We ran hybrid DFT (HSE06) on cubic Cs2TlSbBr6 (Fm-3m, No. 225) and found that its calculated least direct gap is 1.74 eV, its density is 4.19 g/cm³ and its energy above competing phases is 18 meV/atom.
When orthorhombic CsAu4 (Fmmm, No. 69) is calculated with DFT (r2SCAN), the net magnetic moment is 0.00 μB per atom.